{"formula": "hydroxylated m-HfO₂(1̄11) slab with 2.3 singly coordinated and 2.3 bridge-bonded OH groups per nm² of surface", "case": "Cl atom (bonded to W) of intact adsorbed WCl6, surface concentration Γ = 0.76 nm⁻²", "xc": "r²SCAN ΔSCF on r²SCAN+rVV10 geometries", "remark": "its lab check passed, but had no case like this; at best metastable, as a reacted form is lower; a bond of the surface opens; less sure, as electrons probably drifted into a level that the hole pulls down", "core-level Cl 2p3/2 binding energy (from the vacuum level of the adsorbate-free surface, calibrated to one measured line) [eV]": 203.62}
{"formula": "β-Si3N4(0001) with 6.0 Si-H and 6.0 NH per nm²", "case": "Cl atom (bonded to Hf; one of 4 alike) of intact adsorbed HfCl4, surface concentration Γ = 0.67 nm⁻²", "xc": "r²SCAN ΔSCF on r²SCAN+rVV10 geometries", "remark": "its lab check passed, but had no case like this", "core-level Cl 2p3/2 binding energy (from the vacuum level of the adsorbate-free surface, calibrated to one measured line) [eV]": 204.38}
{"formula": "hydroxylated anatase TiO2(001), with 4.7 terminal OH per nm²", "case": "Cl atom (bonded to Si; accepting an H bond from O) of intact adsorbed SiH2Cl2, coverage 0.78 per nm²", "xc": "HSE06 ΔSCF on r²SCAN+rVV10 geometries", "remark": "its lab check passed, but had no case like this; the real surface's full reconstruction is left out; partly dissociated, with a bond stretched by over 18%", "core-level Cl 2p3/2 binding energy (from the vacuum level of the adsorbate-free surface, calibrated to one measured line) [eV]": 205.42}
{"formula": "pristine (0001) facet of α-phase Al₂O₃", "case": "Cl atom (in Cl5W; bonded to W; one of 3 alike) of reacted WCl6 (split into Cl5OW (with O from the slab, on Al) and Cl (on Al)), surface concentration Γ = 0.73 nm⁻²", "xc": "r²SCAN ΔSCF on r²SCAN+rVV10 geometries", "remark": "its lab check passed, but had no case like this; other products may be lower; less sure, as electrons probably drifted into a level that the hole pulls down", "core-level Cl 2p3/2 binding energy (from the vacuum level of the adsorbate-free surface, calibrated to one measured line) [eV]": 204.61}